DFT results

Formula; Symmetry; Case; Theory; Result
Fe₃Al₂Si₃(010); P1̄, No. 2; slab: large; learned potential, on a structure that it relaxed and DFT didn't; "OH adsorption energy E_ads by machine-learned force field (MLFF-optimised geometry, not re-optimised with DFT) -1.10 eV; MLIP adsorption energy of F (MLIP-relaxed structure, no DFT relaxation) -1.078 eV; H₂O adsorption energy E_ads by machine-learned force field (MLFF-optimised geometry, not re-optimised with DFT) -0.49 eV"
Chevrel-phase NaMo₆Se₈(101̄1); -; slab: large; learned potential, on a structure that it relaxed and DFT didn't; OH adsorption energy E_ads by machine-learned force field (MLFF-optimised geometry, not re-optimised with DFT) -0.071 eV
Pd₅HgP(001); P4/mmm, No. 123; slab: large; learned potential, on a structure that it relaxed and DFT didn't; OH adsorption energy E_ads by machine-learned force field (MLFF-optimised geometry, not re-optimised with DFT) 0.58 eV
Nb₃Ni₂Si(110); Fd3̄m, No. 227; -; learned potential, on a structure that it relaxed and DFT didn't; OH adsorption energy E_ads by machine-learned force field (MLFF-optimised geometry, not re-optimised with DFT) -2.15 eV
LiAu₆Zn₂(301); P4₂/mnm, No. 136; slab: large; learned potential, on a structure that it relaxed and DFT didn't; "OH adsorption energy E_ads by machine-learned force field (MLFF-optimised geometry, not re-optimised with DFT) -0.38 eV; OOH adsorption energy E_ads by machine-learned force field (MLFF-optimised geometry, not re-optimised with DFT) 3.303 eV; OH adsorption energy minus OOH adsorption energy from a machine learning potential on its own optimised structure without DFT reoptimisation -3.69 eV"
PtTe; R-3m; (0001) surface, slab: large; learned potential, on a structure that it relaxed and DFT didn't; "OH adsorption energy E_ads by machine-learned force field (MLFF-optimised geometry, not re-optimised with DFT) 1.00 eV; OOH adsorption energy E_ads by machine-learned force field (MLFF-optimised geometry, not re-optimised with DFT) 4.54 eV; OH adsorption energy minus OOH adsorption energy from a machine learning potential on its own optimised structure without DFT reoptimisation -3.548 eV"
BaNiTeO₆(112̄1); P312, No. 149; -; learned potential, on a structure that it relaxed and DFT didn't; OH adsorption energy E_ads by machine-learned force field (MLFF-optimised geometry, not re-optimised with DFT) 0.51 eV